Task: estimate the r²SCAN+rVV10 shifted to the HSE06 gap result for Tl4Tb3ErS8 (space group R-3m).
Answer: no(589 nm) 2.73 and refractive index at 589 nm for light polarized along c 2.83

Q: What does r²SCAN shifted to the HSE06 gap give for F6PuRbTl2 (space group P21/c, monoclinic)?
A: The nb(589 nm) is 1.64, the n(589 nm) at 12° from c is 1.66 and the real part of the refractive index at 589 nm with the electric field 22° off the a axis is 1.67.

Q: What does r²SCAN shifted to the HSE06 gap give for double perovskite La2NaO6Ru?
A: The n(589 nm) at 4° from c is 2.28, the nb(589 nm) is 2.34 and the index of refraction at 589 nm approximately perpendicular to the bc-plane is 2.35.

Q: What does r²SCAN shifted to the HSE06 gap+SOC give for Cl6Cu2Te (space group R-3, rhombohedral)?
A: The no(589 nm) is 2.87 and the refractive index at 589 nm for light polarized along c is 2.42.

Q: What does r²SCAN+rVV10 shifted to the HSE06 gap give for C10H12N2O (space group P-1, triclinic)?
A: The n(589 nm) at 36° from the b axis is 1.52, the n(589 nm) at 37° from c is 1.81 and the n(589 nm) at 60° from the b axis is 2.30.

Task: estimate the r²SCAN shifted to the HSE06 gap result for HfMgN2 (space group I41/amd, tetragonal).
Answer: no(589 nm) 2.81 and refractive index at 589 nm for light polarized along c 2.74

Q: What does r²SCAN+U shifted to the HSE06 gap give for CoK4O4 (space group P42/nmc, tetragonal)?
A: The no(589 nm) is 1.86 and the refractive index at 589 nm for light polarized along c is 1.88.

Q: What does r²SCAN shifted to the HSE06 gap give for Bi3TiNbO9 (space group P21)?
A: The n(589 nm) nearly ⊥ ab is 2.42, the nb(589 nm) is 2.43 and the real part of the refractive index at 589 nm with the electric field 5° off the a axis is 2.48.

Task: estimate the r²SCAN+rVV10 shifted to the HSE06 gap result for Cu2Mo(NH3)4(CN)8 (space group Fdd2, orthorhombic).
Answer: a-axis refractive index at 589 nm 1.76, nb(589 nm) 1.75 and refractive index at 589 nm for light polarized along c 1.80

Task: estimate the r²SCAN shifted to the HSE06 gap result for AsLaO4 (space group I41/amd, tetragonal).
Answer: no(589 nm) 1.79 and refractive index at 589 nm for light polarized along c 1.86

Q: What does r²SCAN+rVV10 shifted to the HSE06 gap give for Cd2P2Se6 (space group C2/m, monoclinic)?
A: The index of refraction at 589 nm for light polarized perpendicular to the ab-plane is 2.59, the nb(589 nm) is 3.03 and the a-axis refractive index at 589 nm is 3.03.

Task: estimate the r²SCAN+rVV10 shifted to the HSE06 gap result for Ag2HgS3SiTe (space group Cm, monoclinic).
Answer: nb(589 nm) 2.83, n(589 nm) at 55° from c 3.02 and real part of the refractive index at 589 nm with the electric field 21° off the a axis 3.23

Q: What does r²SCAN shifted to the HSE06 gap give for Ag3Mg2P5O16 (space group P2/c)?
A: The nb(589 nm) is 1.63, the n(589 nm) at 24° from c is 1.64 and the real part of the refractive index at 589 nm with the electric field 25° off the a axis is 1.66.

Task: estimate the r²SCAN shifted to the HSE06 gap result for Cu2La2O2SeTe (space group P4mm, tetragonal).
Answer: no(589 nm) 2.93 and refractive index at 589 nm for light polarized along c 2.79

Task: estimate the r²SCAN shifted to the HSE06 gap result for VO(PO4) (space group P42/mbc).
Answer: no(589 nm) 2.01 and refractive index at 589 nm for light polarized along c 2.03

Q: What does r²SCAN+U+rVV10 shifted to the HSE06 gap give for Br6CsNiRh (space group P312, trigonal)?
A: The no(589 nm) is 2.13 and the refractive index at 589 nm for light polarized along c is 2.01.

Q: What does r²SCAN+U shifted to the HSE06 gap give for MnO8W2Y (space group P-1, triclinic)?
A: The n(589 nm) at 8° from the b axis is 2.31, the n(589 nm) at 37° from c is 2.40 and the real part of the refractive index at 589 nm with the electric field 42° off the a axis is 2.45.

Task: estimate the r²SCAN shifted to the HSE06 gap result for CsNaSnF6 (space group Pbcn).
Answer: a-axis refractive index at 589 nm 1.44, nb(589 nm) 1.44 and refractive index at 589 nm for light polarized along c 1.43

Task: estimate the r²SCAN shifted to the HSE06 gap result for AgAs2CuSr2 (space group P-6m2, hexagonal).
Answer: no(589 nm) 4.02 and refractive index at 589 nm for light polarized along c 3.54

Task: estimate the r²SCAN+rVV10 shifted to the HSE06 gap result for AuBiS2 (space group P1, triclinic).
Answer: n(589 nm) at 45° from c 3.72, real part of the refractive index at 589 nm with the electric field 39° off the a axis 3.77 and n(589 nm) at 49° from c 3.93

Q: What does r²SCAN shifted to the HSE06 gap give for Ba5I2O12 (space group Pnma)?
A: The a-axis refractive index at 589 nm is 1.88, the nb(589 nm) is 1.89 and the refractive index at 589 nm for light polarized along c is 1.89.

Task: estimate the r²SCAN+rVV10 shifted to the HSE06 gap result for FeTe3Ti (space group P21/m, monoclinic).
Answer: n(589 nm) at 22° from c 2.61, n(589 nm) at 22° from the b axis 3.21 and refractive index at 589 nm normal to the bc plane 3.52

Q: What does r²SCAN shifted to the HSE06 gap give for InIrS (space group Pmn21, orthorhombic)?
A: The a-axis refractive index at 589 nm is 4.00, the nb(589 nm) is 4.84 and the refractive index at 589 nm for light polarized along c is 4.81.

Q: What does r²SCAN+rVV10 shifted to the HSE06 gap give for Cl6PdRe (space group C2/m, monoclinic)?
A: The n(589 nm) at 10° from the b axis is 2.06, the real part of the refractive index at 589 nm with the electric field 22° off the a axis is 2.23 and the n(589 nm) at 12° from c is 2.56.